First-principles data

[transition-state theory on r2SCAN+rVV10] bare Ru(0001), reaction [C4H9N]H* + Hf(NMe2)4 → [C4H9N]Hf(NMe2)3* + HNMe2 (Hf(NMe2)4 = tetrakis(dimethylamido)hafnium) at a full inhibitor layer of butylamine (bound by BuNH2 → C4H10N* + ½ H2; 2.5 per nm²), 1.57 nm² cell, gas at 10 Pa (remark: not checked against measurements; the separated products may be too high; with estimated vibrations): Arrhenius activation energy for desorption of the gaseous product at 250 °C = 0.56 eV, log10 of the attempt frequency for desorption of the volatile product in s⁻¹ at 250 °C = 18.1, log10 of the desorption rate constant of the gaseous product in s⁻¹ at 250 °C = 12.7
[B2GP-PLYP-D3(BJ)//ωB97X-D3(BJ)] gaseous Ru(allyl), name: (allyl)ruthenium (remark: not checked against measurements; a ground state's spin is unsure; lacks the spin-orbit correction; not a one-electron transition, so may not be a spectrum's first strong band): vertical electron detachment energy of the anion = 0.33 eV
[harmonic transition-state theory on r2SCAN+rVV10//rev-vdW-DF2] reaction MoCpN(CO)2* → MoN(CO)2* + (Cp)* on Mo(110) (remark: the same calculation in rev-vdW-DF2 missed its lab check on barriers; only an estimate, as no saddle converged): log10 k_fwd (s⁻¹) at 200 °C = -10.8, log10 k_fwd (s⁻¹) at 300 °C = -6.6, log10 k_fwd (s⁻¹) at 400 °C = -3.6, 300 °C reverse rate constant per site at unit coverages, log10(k/s⁻¹) = -2.2
[PBE0-D3(BJ)//ωB97X-D3(BJ)] reaction HONO(g) + e⁻ → NO2⁻(g) + H(g), parent molecule: nitrous acid (remark: not checked against measurements): reaction threshold energy from thermochemistry at 0 K = 1.01 eV
[HSE06 hybrid DFT] zinc-blende GaAs (F-43m), O on As's site, charge -1, O relaxed off the site (remark: from a small supercell, whose images affect the defect strongly): O–Ga distance for the 2 nearest Ga atoms among the neighbors of O and of its initial site = 1.95 Å, O–Ga bond-stretching force constant k (2 closest Ga among the neighbours of O and of its original site) = 6.5 eV/Å², 3rd shortest O–Ga distance, counting neighbors of O and of its unrelaxed position = 2.03 Å, O–Ga stretching force constant for the 3rd nearest Ga among the neighbors of O and of its initial site = 3.5 eV/Å², d(O–Ga) for the 4th closest Ga atom among the neighbours of O and of its initial site = 3.15 Å, stretching constant k(O–Ga) for the 4th nearest Ga among atoms neighboring O or its starting site = 0.2 eV/Å²
[rev-vdW-DF2//r2SCAN+rVV10] Cl adsorbed on clean InP(110), coverage 4.1 nm⁻², removal of one surface atom as InCl(g), 1.47 nm² cell (remark: not checked against measurements; a rebuilt layer, which a real surface needn't reach; an upper bound): ΔE_removal at the most favorable site found, with any ligands drawn from the surface = 2.00 eV
[r2SCAN meta-GGA] GaN (gallium nitride) (#186), Ni replacing Ga at an edge-type threading dislocation with an a-type Burgers vector, Burgers vector 1/3⟨11-20⟩, line along [0001], glide plane (1-100), core structure: 5/7 ring, one defect per 10.4 Å of line: d_min(Ni–X) in bulk, X = any neighboring atom, charge state 0 = 1.94 Å, q_Löwdin(Ni), bulk, defect charge 0 = 1.37 e, m_Hirshfeld(Ni) in the bulk, q = 0 = 1.85 Bohr magnetons, ΔV_rel (bulk, q = 0) = -0.6 Å3
[LAK on r2SCAN geometries] In-Ga-Zn oxide (amorphous, 2:2:1 metal atomic ratio), O atom (bonded to 3 Ga at 1.86 to 1.98 Å), defect-free, quenched sample 8 (remark: such values missed their lab check; a learned potential made the glass): electric quadrupole coupling constant C_Q of the O-17 nucleus = 4.30 MHz
[HSE06-D3(BJ)//r2SCAN+rVV10 with a ωB97M-V cluster correction] a-SiO2 with a surface Si-CH3 concentration of 4.1 × 10¹⁴ cm⁻², etch step (*O)2Si(CH3)2 + HF(g) → (*O)2SiF(CH3) + CH4(g) (HF replacing CH3), at the Si that starts bonded to O at 1.64, O at 1.65, C at 1.84 and C at 1.85 Å, whose 1.84 Å bond breaks, 1.45 nm² cell (remark: not checked against measurements; may include the release of crowding strain; one patch of a glass that a learned potential made; one site of one small amorphous model): E(separated products) − E(separated reactants) = -2.25 eV, energy of the adsorbed products relative to the separated reactants = -2.33 eV, E_des of the gaseous product = 0.08 eV
[optB88-vdW//rev-vdW-DF2] Al(CH3)3 + TaCl5 → Al(CH3)3Cl + TaCl4 reaction with all species adsorbed on Al-terminated Al3Ta(110) (remark: the same calculation in rev-vdW-DF2 missed its lab check; further bonds break past the saddle): energy barrier measured from the isolated adsorbed reactants = 0.51 eV
[r2SCAN+rVV10] rearranged bare β-Si3N4(0001) after 3-for-1 replacement of nitrogen by chlorine (1.3 N replaced per nm²), removal of one surface atom as SiCl4(g), 1.50 nm² cell (remark: not checked against measurements; a rebuilt layer, which a real surface needn't reach; an upper bound): ΔE_removal at the most favorable site found, with any ligands drawn from the surface = 10.06 eV
[PBE0-D3(BJ) on r2SCAN+rVV10 geometries] a-GeS2, reaction Ge-S + H2O → Ge-OH + H-S of one molecule with one Ge-S bond, at one 2.14 Å bond picked for a low transition state and for a low product, with the attacked Ge bonded to 3 S, and the leaving S to 2 Ge at an angle of 100° to the bond (remark: a learned potential made the glass; the attacked bond doesn't fully break): computed gamma-point energy gap of the simulation cell at the TS geometry = 3.07 eV, computed Γ-point band gap of the product supercell = 3.15 eV
[PBE0-D3(BJ)//ωB97X-D3(BJ)] the gas-phase dissociation InMe(CF3) → In(CF3) + CH3 (remark: not checked against measurements): 0 K bond dissociation energy = 0.99 eV
[transition-state theory on HSE06-D3(BJ)//r2SCAN+rVV10] amorphous Al2O3 with 7.2 OH/nm², dicarbonyl(methylcyclopentadienyl)(nitrosyl)molybdenum adsorbed on a full inhibitor layer of (dimethylamino)trimethylsilane (bound by SiMe3(NMe2) + H* → SiC3H9* + C2H7N; 2.7 per nm²), less one molecule per cell,, 1.11 nm² cell, gas at 10 Pa (remark: not checked against measurements; one patch of a glass that a learned potential made; the slab has a lower form; with estimated vibrations): base-10 logarithm of the equilibrium fractional coverage of the intact adsorbate at 250 °C, without reactions = -7.1
[transition-state theory on r2SCAN+rVV10] amorphous HfO2 with 6.7 OH/nm², reaction C3H9OSi* + H2O → C3H10OSi + OH* at a full inhibitor layer of methoxytrimethylsilane (bound by SiMe3(OMe) + H* → SiC3H9* + CH4O; 2.5 per nm²), 1.19 nm² cell, gas at 10 Pa (remark: this method missed its lab check on layers' densities and losses; one patch of a glass that a learned potential made): Arrhenius activation energy referenced to the adsorbed state at 250 °C = 0.97 eV, log10(A / s⁻¹) for the reaction from the adsorbed state at 250 °C = 12.4, log10 of the surface reaction rate constant relative to the adsorbed state, k in s⁻¹, T = 250 °C = 3.0, log10(k_−1/s⁻¹) for the reverse step at 250 °C = 9.5, Arrhenius activation energy for desorption of the gaseous product at 250 °C = 0.55 eV, log10 of the attempt frequency for desorption of the volatile product in s⁻¹ at 250 °C = 17.1
[r2SCAN+rVV10] short-circuited LaNiO3/KNbO3/LaNiO3 (001) capacitor with a tetragonal P4mm film and NiO2-terminated electrodes, 17 cation planes thick, ending in KO, cubic perovskite LaNiO3 strained to fit the film, abrupt single-domain model, planes counted from the interface that the polarization points away from (remark: not checked against measurements): out-of-plane polar cation–anion displacement in cation layer 1 = -0.03 Å, out-of-plane polar cation–anion displacement in cation layer 2 = 0.03 Å, out-of-plane polar cation–anion displacement in cation layer 3 = 0.04 Å, out-of-plane polar cation–anion displacement in cation layer 4 = 0.09 Å, out-of-plane polar cation–anion displacement in cation layer 5 = 0.06 Å, out-of-plane polar cation–anion displacement in cation layer 6 = 0.11 Å